Simulation summary

SevenNet-0 (machine-learned potential) predicts that rhombohedral Y-Zn-Ga compound Y4Zn3Ga (No. 166) has an energy of formation of -0.45 eV/atom. r²SCAN predicts that rhombohedral Ru-Co-Ni-Al compound Ru2Co2NiAl5(11-20) surface (No. 166) (6.1 Å film) has a density of states within about 0.2 eV of the Fermi level of 0.628 states/eV per atom. MS-PBEl predicts that the (0001) surface of trigonal tin telluride (SnTe2) (No. 164) (17.1 Å film) has a calculated band gap of 0.00 eV. optB88-vdW predicts that Pd2B (Pnnm) has a density of states within about 0.2 eV of the Fermi level of 0.279 states/eV per atom. N12 gives orthorhombic MgZn2SSe2(100) surface (No. 44) (9.9 Å film) (remark: doubtful: it includes the strain energy of another functional's geometry) a surface energy of 0.34 J/m2. GGA-PBEsol gives a gadolinium atom occupying a barium lattice site (GdBa) in rhombohedral barium tungsten oxide (Ba3W2O9) (No. 167) (1 in 6) a net spin moment of the cell of 6 μB and a largest spin moment on one atom of 6.692 μB. r2SCAN+D3(BJ)-ATM gives trigonal titanium indium nitride (Ti6In2N) (No. 164) an energy of formation of -0.68 eV/atom. r2SCAN+D3(BJ)-ATM+SOC predicts that monoclinic KICl2 (No. 15) has a calculated band gap of 2.41 eV. WC predicts that tetragonal ordered HgSe0.5Te0.5(110) surface (No. 122) (6.7 Å film) has a calculated smallest direct gap of 0.993 eV. r²SCAN predicts that Al substituting for Si in ZrCoSi (P4/nmm) (1 in 8) has a substitution energy of 1.38 eV. r²SCAN predicts that a (10-10)-oriented film of Fe-Pt compound FePt2 (about 15 Å thick, with Mn for the outermost Fe) has a calculated band gap of 0.00 eV. HSE predicts that tetragonal ordered Ba1.5Ca0.5Mg(101) surface (No. 123) (8.2 Å film) (remark: doubtful: it includes the strain energy of another functional's geometry) has a surface energy of 0.43 J/m2. r²SCAN gives the (010) surface of monoclinic zirconium titanium niobium nitride (ZrTiNbN3) (No. 15) (4.7 Å film) a density of states within about 0.2 eV of the Fermi level of 0.594 states/eV per atom. GGA-PBEsol predicts that rhombohedral Eu2PBr(11-20) surface (No. 166) (4.2 Å film) has an electron affinity of 2.42 eV. r²SCAN gives rhombohedral KTlInTiCl6 (No. 146) a highest zone-centre vibration of the computed cell of 279.5 cm⁻¹, a largest spin moment on one atom of 0.875 μB and an energy of mixing from Tl2InTiCl6 and K2InTiCl6 in the R-3 structure of 0.515 meV/atom. AM05 gives Ta6FeIr (Pm-3) a density of states within about 0.4 eV of the Fermi level of 0.636 states/eV per atom.